Crystal & Space group & Functional & Density [g/cm3] & Formation energy ΔE_cp relative to the most competing phases [meV/atom] & Total DOS at the Fermi energy [per eV per atom] \\
\hline
Cd2Ge2Sb3N & C2 & DFT (PBEsol) & 6.16 & 180 & 0.02 \\